{"compound": "3C-SiC (F-43m) with Bi on 0.926% of the C sites (4.5×10²⁰ cm⁻³)", "system": "periodic array of neutral dopants, at the undoped r2SCAN lattice, no spin-orbit coupling", "method": "TASK on r2SCAN geometries", "remark": "not checked against measurements", "CBM shift upon doping, with host-core alignment [eV]": -0.069, "CBM spectral weight [%]": 97, "percentage contribution of bismuth to the conduction band minimum (CBM) [%]": 1.4}
{"compound": "3C-SiC (space group F-43m) doped with 1.5×10²¹ cm⁻³ In occupying 3.12% of the Si sites", "system": "neutral dopants in a periodic supercell, undoped r2SCAN lattice parameters, without SOC", "method": "LAK on r2SCAN geometries", "remark": "not checked against measurements; its carriers are neither clearly free nor bound", "CBM shift upon doping, with host-core alignment [eV]": 0.096, "CBM spectral weight [%]": 97, "percentage contribution of indium to the conduction band minimum (CBM) [%]": 3.2, "difference in conduction band edge energy between spin channels (minority minus majority) [eV]": -0.001}
{"compound": "P63mc phase of GaN incorporating 1.2×10²¹ Zn atoms per cm³ in place of 2.78% of its Ga atoms", "system": "neutral dopants in a periodic supercell, undoped r2SCAN lattice parameters, without SOC", "method": "HSE06 on r2SCAN geometries", "remark": "not checked against measurements; its carriers are neither clearly free nor bound", "CBM shift upon doping, with host-core alignment [eV]": 0.056, "CBM spectral weight [%]": 100, "percentage contribution of zinc to the conduction band minimum (CBM) [%]": 0.7, "difference in conduction band edge energy between spin channels (minority minus majority) [eV]": 0.014}
{"compound": "3C-SiC (space group F-43m) doped with 1.5×10²¹ cm⁻³ Ge occupying 3.12% of the C sites", "system": "neutral dopants in a periodic supercell, undoped r2SCAN lattice parameters, without SOC", "method": "r2SCAN", "remark": "not checked against measurements", "CBM shift upon doping, with host-core alignment [eV]": -0.021, "CBM spectral weight [%]": 98, "percentage contribution of germanium to the conduction band minimum (CBM) [%]": 2.5}
{"compound": "bulk SnO₂ (P42/mnm) in which S substitutes for 3.12 mol% of the O (dopant density 1.7×10²¹ cm⁻³)", "system": "periodic array of neutral dopants, at the undoped r2SCAN lattice, site symmetry m, no spin-orbit coupling", "method": "r2SCAN", "remark": "not checked against measurements; another form is close in energy, and other methods may prefer it", "CBM shift upon doping, with host-core alignment [eV]": 0.167, "CBM spectral weight [%]": 96, "percentage contribution of sulfur to the conduction band minimum (CBM) [%]": 2.6}
{"compound": "4H-SiC (P63mc) with B on 1.56% of the C sites (7.6×10²⁰ cm⁻³)", "system": "periodic array of neutral dopants, site beside 4 Si (quasi-cubic), at the undoped r2SCAN lattice, site symmetry 3m, no spin-orbit coupling", "method": "LAK on r2SCAN geometries", "remark": "not checked against measurements; another form is close in energy, and other methods may prefer it; its carriers are neither clearly free nor bound", "CBM shift upon doping, with host-core alignment [eV]": 0.047, "CBM spectral weight [%]": 99, "percentage contribution of boron to the conduction band minimum (CBM) [%]": 0.5, "difference in conduction band edge energy between spin channels (minority minus majority) [eV]": 0.001}
{"compound": "Ce-doped β-Ga₂O₃ (C2/m, 8.33% of Ga sites substituted, 3.2×10²¹ cm⁻³)", "system": "r2SCAN cell dimensions of the dopant-free crystal, periodic neutral dopants on 6-coordinate sites with O ligands, spin-orbit effects excluded", "method": "TASK on r2SCAN geometries", "remark": "not checked against measurements; dopant states pin the Fermi level, so the carrier count is an estimate", "CBM shift upon doping, with host-core alignment [eV]": 0.257, "CBM spectral weight [%]": 79, "percentage contribution of cerium to the conduction band minimum (CBM) [%]": 2.5, "difference in conduction band edge energy between spin channels (minority minus majority) [eV]": 0.026}
{"compound": "P63mc phase of GaN incorporating 1.2×10²¹ Cd atoms per cm³ in place of 2.78% of its Ga atoms", "system": "neutral dopants in a periodic supercell, undoped r2SCAN lattice parameters, without SOC", "method": "r2SCAN", "remark": "not checked against measurements; its carriers are neither clearly free nor bound", "CBM shift upon doping, with host-core alignment [eV]": 0.029, "CBM spectral weight [%]": 99, "percentage contribution of cadmium to the conduction band minimum (CBM) [%]": 1.4, "difference in conduction band edge energy between spin channels (minority minus majority) [eV]": 0.020}
{"compound": "4H-SiC (P63mc) with Ge on 1.56% of the C sites (7.6×10²⁰ cm⁻³)", "system": "periodic array of neutral dopants, site beside 4 Si (quasi-cubic), at the undoped r2SCAN lattice, site symmetry 3m, no spin-orbit coupling", "method": "LAK on r2SCAN geometries", "remark": "not checked against measurements; another form is close in energy, and other methods may prefer it", "CBM shift upon doping, with host-core alignment [eV]": -0.028, "CBM spectral weight [%]": 80, "percentage contribution of germanium to the conduction band minimum (CBM) [%]": 1.1}
{"compound": "P63mc phase of GaN incorporating 1.2×10²¹ Te atoms per cm³ in place of 2.78% of its N atoms", "system": "neutral dopants in a periodic supercell, undoped r2SCAN lattice parameters, without SOC", "method": "LAK on r2SCAN geometries", "remark": "not checked against measurements", "CBM shift upon doping, with host-core alignment [eV]": -0.056, "CBM spectral weight [%]": 92, "percentage contribution of tellurium to the conduction band minimum (CBM) [%]": 0.7}
{"compound": "cubic SiC (3C, F-43m) doped with 4.5×10²⁰ cm⁻³ B (0.926% of the C sites)", "system": "neutral dopants in a periodic supercell, undoped r2SCAN lattice parameters, without SOC", "method": "r2SCAN", "remark": "not checked against measurements; its carriers are neither clearly free nor bound", "CBM shift upon doping, with host-core alignment [eV]": 0.022, "CBM spectral weight [%]": 100, "percentage contribution of boron to the conduction band minimum (CBM) [%]": 0.3, "difference in conduction band edge energy between spin channels (minority minus majority) [eV]": 0.002}
{"compound": "B-doped InGaZnO₄ (R3m, 25% of Ga sites substituted, 3.1×10²¹ cm⁻³)", "system": "crystal with Ga and Zn in separate layers, periodic array of neutral dopants, at the undoped r2SCAN lattice, site symmetry 3m, no spin-orbit coupling", "method": "LAK on r2SCAN geometries", "remark": "not checked against measurements", "CBM shift upon doping, with host-core alignment [eV]": -0.114, "CBM spectral weight [%]": 81, "percentage contribution of boron to the conduction band minimum (CBM) [%]": 2.6}